DFT results

A complex of B substituting for Ga and Sc substituting for Ga (B_Ga–Sc_Ga) in GaN (charge 0, Cs symmetry, local vibrational mode: the 2nd highest of 6) was studied in r2SCAN (remark: may lie within the host's longitudinal optical band), where its fraction of the mode's kinetic energy localized on the defect's B atom equals 0.42, its fractional contribution to the kinetic energy of the mode from one nitrogen atom located 1.61 Å from the defect boron equals 0.16, its fractional contribution to the kinetic energy of the mode from one nitrogen atom located 1.75 Å from the defect boron equals 0.08, its fractional contribution to the kinetic energy of the mode from one nitrogen atom located 1.64 Å from the defect boron equals 0.04, its fractional contribution to the kinetic energy of the mode from one nitrogen atom located 1.65 Å from the defect boron equals 0.04 and its angle between the c axis and the displacement of the defect B atom equals 88 deg.
A complex of O substituting for P and O substituting for P (O_P–O_P) in InP (charge +2, C2v symmetry, local vibrational mode: the highest of 6, shared by the defect's O and O) was studied in r2SCAN (remark: the structure may be metastable in r2SCAN), where its kinetic energy distribution (KED) fraction for one of the two O atoms in the defect equals 0.47, its fractional contribution to the mode's kinetic energy from the defect's other oxygen atom equals 0.46, its fractional contribution to the kinetic energy of the mode from one indium atom located 2.19 Å from the defect oxygen equals 0.02 and its angle between ⟨111⟩ and the displacement of one of the two O atoms in the defect equals 15 deg.
Within r2SCAN, a complex of a Hf-site vacancy and interstitial H (V_Hf–Hᵢ) in o-HfO₂ in #29 (charge -1, C1 symmetry, local vibrational mode: the highest of 3, mainly a stretch of O-H) is found to have a fraction of the mode's kinetic energy localized on the defect's H atom of 0.94 and a fractional contribution to the kinetic energy of the mode from one oxygen atom located 0.98 Å from the defect hydrogen of 0.06.
Within r2SCAN, a complex of antisite C on the Si sublattice and vanadium substituting for Si in 4H-SiC (4H polytype, charge 0, C1 symmetry, local vibrational mode: the 4th highest of 6, mostly of atoms other than the defect's C, in a phonon gap) is found to have a mode kinetic energy fraction on the larger contributor of 2 nearby C atoms of 0.25, a modal kinetic energy fraction (one C at 1.69 Å from the defect C) of 0.13, a fractional contribution of a nearby carbon atom to the kinetic energy of the mode (lesser of 2 such contributions) of 0.11, a modal kinetic energy fraction (one C at 1.63 Å from the defect C) of 0.08, a modal kinetic energy fraction (one C at 1.67 Å from the defect C) of 0.07 and a fraction of the mode's kinetic energy localized on the defect's C atom of 0.06.
Within r2SCAN, a complex of interstitial H and interstitial H (Hᵢ–Hᵢ) in CuAu-I ordered In₀.₅Ga₀.₅As in #115 (In and Ga in alternate (001) planes (the real alloy is mostly random), charge 0, Cs symmetry, local vibrational mode: the 4th highest of 4, mainly a rattling of the whole H2 molecule) is found to have a fractional contribution to the mode's kinetic energy from the defect's other hydrogen atom of 0.49, a kinetic energy distribution (KED) fraction for one of the two H atoms in the defect of 0.49 and an angle between the c axis and the displacement of the other of the two H atoms in the defect of 20 deg.
C on Ge's site next to interstitial F in diamond-cubic Ge in Fd-3m (at the measured lattice, charge +1, Cs symmetry, local vibrational mode: the 3rd highest of 4, mainly a stretch of Ge-F) was studied in r2SCAN, where its fraction of the mode's kinetic energy localized on the defect's F atom equals 0.76, its fraction of the mode's kinetic energy localized on the defect's C atom equals 0.14, its mode KE fraction on one Ge (1.87 Å from defect F) equals 0.08 and its angle between ⟨111⟩ and the displacement of the defect F atom equals 4 deg.
Within r2SCAN, a complex of Al substituting for Ge and interstitial H (Al_Ge–Hᵢ) in quartz-type GeO₂ (charge 0, C1 symmetry, local vibrational mode: the 2nd highest of 6, a bend or wag of H across its bond to O) is found to have a fraction of the mode's kinetic energy localized on the defect's H atom of 0.90, a fractional contribution to the kinetic energy of the mode from one oxygen atom located 0.98 Å from the defect hydrogen of 0.08 and an angle between the c axis and the displacement of the defect H atom of 60 deg.
Within r2SCAN, Be on Ga's site next to interstitial Li in beta-Ga2O3 in C2/m (charge 0, at a 4-fold site of Ga, Cs symmetry, local vibrational mode: the highest of 2) is found to have a fraction of the mode's kinetic energy localized on the defect's Be atom of 0.71, a fractional contribution to the mode's kinetic energy from the larger contributor of 2 oxygen atoms 1.55 Å from the defect's beryllium of 0.13 and a fractional contribution to the mode's kinetic energy from the smaller contributor of 2 oxygen atoms 1.55 Å from the defect's beryllium of 0.13.